Simulation summary

According to ωB97M-V/SMD//B3LYP-D4, the aqueous cleavage of the Si-N bond of Si(SiH3)2(NH2)-NHSiH3 (a cluster model of silicon-rich nitride) by F⁻ (explicit solvation by 3 further H2O, 1 mol dm⁻³ etchant, by an associative mechanism) (remark: this method missed its lab check; no saddle was found, so a constrained structure stands in for it) has an electronic energy of the third transition state relative to the separated reactants (Si-N breaks) of 13.9 kJ/mol.